Calculated properties

crystal & symmetry & functional & result & expt. \\
\hline
BaZn5 & Cmcm & DFT (r2SCAN) & density 6.54 g/cm^3; E_hull (compound itself excluded from the hull) -49 meV/atom; cohesive energy (E_coh) 1.83 eV atom⁻¹; N(EF) 0.37 per eV per atom & - \\
Sr3Ge2O4Te3 & R3m & r2SCAN+rVV10 & net magnetization 0.00 Bohr magnetons per atom & - \\
CaMn4O8 & P-1, #2 & r2SCAN+U+rVV10 & maximum local magnetic moment 3.28 μ_B; saturation magnetization 0.00 T; E(lowest non-FM order) − E(FM) -27 meV per magnetic atom & - \\
LuCo3 & R-3m, #166 & DFT (r2SCAN) & theoretical band gap 0.00 eV & - \\
La2(CN2)3 & C2/m, #12 & r2SCAN+rVV10 & cell volume per atom 14.8 Å³/atom & - \\
Cs2MnCrO4 & I-4, #82 & r2SCAN+rVV10 & maximum local magnetic moment 3.80 μ_B; saturation magnetization 0.24 T & - \\
CrMn2As2 & C2/m, #12 & DFT (r2SCAN) & maximum local magnetic moment 3.91 μ_B; saturation magnetization 0.00 T; absolute spin polarisation at the Fermi level 0.0 %; E(lowest non-FM order) − E(FM) -261 meV per magnetic atom & - \\
stannite Cu2CdSiTe4 & - & HSEsol & theoretical smallest direct band-gap energy Eg,dir 1.34 eV; density 5.93 g/cm^3; E_hull (compound itself excluded from the hull) -13 meV/atom & density 5.86 g/cm³ (stannite, 300 K, X-ray) \\
AuInO2 & P6_3/mmc, #194 & DFT (r2SCAN) & net magnetization 0.00 Bohr magnetons per atom & - \\
KMn2Cr2O8 & Cm & DFT (r2SCAN) & density 4.61 g/cm^3; E_hull (compound itself excluded from the hull) -30 meV/atom; cohesive energy (E_coh) 5.06 eV atom⁻¹ & - \\
GdNiRhSi2 & I-4m2, #119 & r2SCAN+rVV10 & theoretical band gap 0.00 eV & - \\
LuTeF7 & P42_12, #90 & r2SCAN+D4 & density 5.87 g/cm^3; E_hull (compound itself excluded from the hull) 67 meV/atom & - \\